α-cristobalite SiO$_2$(101) surface with 4.9 single silanol groups/nm², reaction Si-O-H* + SiH3(NiPr2) → Si-O-SiH3* + HNiPr2 (next cycle's ligand exchange; following O-H* + SiCl4 → O-SiCl3* + HCl and then O-SiCl3* + H2O → O-SiCl2(OH)* + HCl and then O-SiCl2(OH)* + H2O → O-SiCl(OH)2* + HCl and then O-SiCl(OH)2* + H2O → O-Si(OH)3* + HCl; the grafted Si is bonded to one O of the surface), 1.63 nm² cell
functional: HSE06-D3(BJ)//r²SCAN+rVV10
remark: not checked against measurements
E(pre-reaction complex) − E(surface) − E(gas-phase reactant): -0.89 eV
final-state energy with the by-product desorbed, referenced to the isolated reactants: -0.63 eV
E(separated products) − E(separated reactants) at the best site found: -0.80 eV

Ge(111), with one H on each top Ge atom, etch step (*Ge)GeI3 + H(g) → *Ge• + GeHI3(g) (H• breaking the last Ge-Ge back bond), 1.25 nm² cell
functional: r²SCAN+rVV10
remark: not checked against measurements
E$_{ads}$ = E(surface + reactant) − E(surface) − E(reactant): -0.09 eV